Calculated properties

compound & system & functional & remark & log10 of the Eyring rate per bond in s⁻¹ (80 °C, 1 mol/L of etchant) \\
\hline
Si–O cleavage reaction Si(OH)₃–OZr(OH)₃ + F⁻ in water (zirconium silicate cluster model) & 3 added explicit waters, c(etchant) = 1 mol/L, along the associative path & ωB97M-V/C-PCM//B3LYP-D4 & this method missed its lab check; the change with temperature is unreliable; the metal has fewer neighbors than in many solids, so may react far more easily than its film; the metal may hold too few waters; forms with a further bridge, which can be much lower, were left out & 1.8 \\